DFT results

Compound & Space group & System & Method & Remark & Density of electronic states g(E) within roughly 0.2 eV on either side of the Fermi level [states/eV per atom] \\
\hline
Mg$_{5}$Y & P4/mmm & (101) facet, 6.7 Å thick layer & TM & doubtful & 0.947 \\